DFT results

formula	symmetry	system	method	remark	result
SnSi3C4	P-43m	+0.5% uniaxial strain along [111]	GFN1-xTB (tight binding)	without LO-TO splitting	highest-frequency Γ mode without LO–TO splitting 724 1/cm
Zr₂WVN₄	Cm, no. 8	-	DFT (r2SCAN)	-	mass per unit volume 8.999 g/cm³; average nearest-neighbor distance 2.166 Å; lattice parameter a 12.46 Å; b lattice parameter 2.971 Å; cell length c 5.162 Å; conventional unit-cell parameter β 114.0 deg
In₃GaAsSb₃	Pmm2, no. 25	-	DFT-PBEsol	-	lattice parameter a 4.455 Å; b lattice parameter 4.467 Å; cell length c 12.64 Å; mass per unit volume 5.638 g/cm³; average nearest-neighbor distance 2.707 Å
Zr3CN2	Immm	-1% uniaxial strain along [001]	DFT-PBE	-	mean density of states in a window of roughly ±0.2 eV centred on EF 0.283 states/eV per atom; E(ε) − E(0) 1.466 meV per atom; uniaxial tensile stress (negative in compression) -3.913 GPa
In₂GaSb₃	I4̄m2, no. 119	(001) plane strained biaxially by +2%	DFT-PBE	-	E(ε) − E(0) 4.583 meV per atom; avg. in-plane stress (+ = tension) 1.073 GPa
LaScHf₂O₇	C2, no. 5	uniaxial ε_[010] = +1.6%, ε⊥ = 0	DFT-PBEsol	-	calculated minimum direct energy gap 4.395 eV
PbAl₂HfO₆	Imm2, no. 44	-	DFT-PBEsol	-	calculated minimum direct energy gap 3.266 eV
LiC	Immm, no. 71	(001) plane strained biaxially by +1.5%	PBE+D3(BJ)	-	E(ε) − E(0) 2.295 meV per atom; avg. in-plane stress (+ = tension) 1.954 GPa
Cu₂ScAlO₄	P6̄m2, no. 187	(112̄0) plane strained biaxially by +3%	DFT-PBEsol	doubtful	hole effective mass (harmonic mean over directions) 2.272 m_e
ScInAl₂N₄	P4̄2m, no. 111	-	DFT-PBE	-	average electron effective mass 0.26 m_e
KNaFeF₄	I4mm, no. 107	-2% [001] uniaxial strain	DFT-PBEsol	-	magnetization M 0.00 μB/atom
Al₃BN₄	P4̄3m, no. 215	under biaxial strain of +3.6% in the (001) plane, other dimensions fixed	PET-OMat-S (machine-learned potential)	-	E(ε) − E(0) 35.95 meV per atom; avg. in-plane stress (+ = tension) 15.73 GPa
V₃TaNb₂C₆	P6̄, no. 174	-	optB88-vdW	-	mean density of states in a window of roughly ±0.4 eV centred on EF 0.518 states/eV per atom
CsCaI2Br	Pmmm	-1% biaxial strain in the (001) plane	RPBE	-	E(ε) − E(0) 0.904 meV per atom; avg. in-plane stress (+ = tension) -0.292 GPa
NbCrSe₂	P6̄m2, no. 187	(101̄0) plane strained biaxially by -2%	DFT-PBEsol	not the ground state	mean density of states in a window of roughly ±0.2 eV centred on EF 0.364 states/eV per atom; avg. Fermi velocity vF 3.649 10⁵ m/s; spin polarization near EF 35.07 %; maximum atom-resolved spin moment 3.373 μB; E(ε) − E(0) 13.65 meV per atom; avg. in-plane stress (+ = tension) -5.458 GPa
HfVO₄	Pc, no. 7	(010) plane strained biaxially by -0.75%	SevenNet-0 (machine-learned potential)	-	atomic volume 10.9 Å^3/atom